crystal & symmetry & case & theory & remark & result \\
\hline
LaAuO3 (lanthanum gold oxide) & Pbcm & (110) face, terminated by 2 O, with La beneath & r2SCAN & - & energy of occupied surface states above the valence band maximum 0.35 eV; tensile surface stress τ averaged over in-plane directions -0.1 N/m \\
SrMg(SO4)2 & R-3 & Mg_Sr + Sr_Mg antisite pair, charge: 0 & r2SCAN & - & formation energy of a close antisite pair 2.17 eV \\
hafnium orthosilicate & I41/amd & P–vacancy defect pair (P_{Si}–Vac_{Si}) & PBE0 & P_Si–v_Si can rearrange into a lower defect; v_Si can rearrange into a lower defect & binding energy of the complex for (P_{Si}-Vac_{Si})^0 from P_{Si}^+1 + Vac_{Si}^-1 (positive if bound) 0.35 eV \\
AgMg2GaSe4 (silver magnesium gallium selenide) & I-42m & (101) face, terminated by a half layer of Ag, with Se beneath & r2SCAN+rVV10 & - & surface energy σ 0.64 J/m2 \\
sodium monophosphide & P212121 & C replacing P, Wyck. 4a, frac. coords. 0.11 0.56 0.53 & r2SCAN with HSE06 band edges & - & trap level Et − Ev (+1/0) 0.45 eV; trap depth Ec − Et (+1/0) 1.10 eV; trap level Et − Ev (0/-1) 0.90 eV; trap depth Ec − Et (0/-1) 0.65 eV \\
CrV2S6 & P2/c & - & r2SCAN+rVV10 & - & exfoliation energy 21.1 meV Å⁻²; E_exfol/atom 65 meV per atom; monolayer ionization potential 6.00 eV; monolayer electron affinity 5.63 eV; monolayer thickness between outermost atomic centers 2.89 Å \\
Bi2Cu2O2TeS & P4mm & (101) face, Te-terminated, with O beneath, from the bulk band edges & r2SCAN & - & valence band maximum below the vacuum level 4.92 eV \\
aluminium nitride & F-43m & Si replacing N & r2SCAN with HSE06 band edges & further charges may be stable & trap level Et − Ev (0/-1) 3.25 eV; trap depth Ec − Et (0/-1) 1.30 eV \\
Rb2Mn3O4 (rubidium manganese oxide) & C2/c & (010) face, terminated by 2 Rb (out of Rb2Mn2O2), with 2 O, Mn2O2 (out of Rb2Mn2O2) and Mn beneath & r2SCAN+U & The ionisation energy lies outside the usual range, so it may be wrong & site-projected magnetic moment of the outermost Mn atoms 3.75 μ_B \\
Zr0.75Sc0.25Au3 & Pmmn & random solid solution & r2SCAN & - & alloy formation energy relative to the end members -0.7 meV per atom; regular solution parameter Ω -0.015 eV per shared site; density ρ 15.31 g/cc; deviation from Vegard's law, (V − V_Vegard)/V_Vegard 0.0 % \\
LaFe9Si4 (lanthanum iron silicide) & I4/mcm & neutral Fe vacancy defect, 4d site (0, 0.5, 0), under Fe-rich conditions & r2SCAN & - & formation energy of the unrelaxed defect 1.44 eV; change in net magnetic moment -1.5 μ_B \\
AgAl0.5Ga0.5O2 & R-3m & random solid solution & r2SCAN & - & enthalpy of formation -1.80 eV/atom \\
zirconium digermanide & Cmcm & isolated As impurity & r2SCAN & it replaces Ge; with a chemical potential of -0.13 eV for the replaced atom & dissolution energy from the elemental solute -0.19 eV \\
W2SeS3 & P-6m2 & S vacancy, site 2g at 0 0 0.31 & r2SCAN+rVV10 with HSE06 band edges & - & no. of unpaired electrons for defect charge 0 0.00; no. of unpaired electrons for defect charge -1 1; no. of unpaired electrons for defect charge -2 0.00 \\
TeOF2 & P21 & interstitial O, in the growth that favours it most & r2SCAN+rVV10 with HSE06 band edges & further charges may be stable & defect formation energy E^f for a mid-gap Fermi level 1.59 eV \\
Ba6SrZr(BO3)6 & R-3 & H at an interstitial site, in the growth environment that most promotes this defect & r2SCAN with HSE06 band edges & - & E_f(q = +1, EF = E_VBM) -1.52 eV; E_f(q = -1, EF = E_VBM) 5.36 eV \\